Calculated properties

When the reaction PH3(g) → PH2* + H* (dissociative adsorption) at the two atoms of one dimer (bare Si and bare Si) on 2×1-reconstructed Si(001), otherwise H-terminated (cell cross-section 2.36 nm² parallel to the surface) is calculated with transition-state theory on HSE06-D3(BJ)//r²SCAN+rVV10 with a ωB97M-V cluster correction (remark: r2SCAN+rVV10 missed its lab check on barriers), the log rate (base 10, s⁻¹ per free site) with the gas at 1 Torr as the initial state, at 400 °C is 3.7, the log rate (base 10, s⁻¹ per free site) with the gas at 1 Torr as the initial state, at 600 °C is 3.4, the log rate (base 10, s⁻¹ per free site) with the gas at 1 Torr as the initial state, at 800 °C is 3.3, the log rate (base 10, s⁻¹ per free site) with the gas at 1 Torr as the initial state, at 1000 °C is 3.2, the log10 of the rate coefficient in s⁻¹ for crossing the barrier out of the adsorbed state at 400 °C is 6.6 and the log10 of the rate coefficient in s⁻¹ for crossing the barrier out of the adsorbed state at 600 °C is 7.9.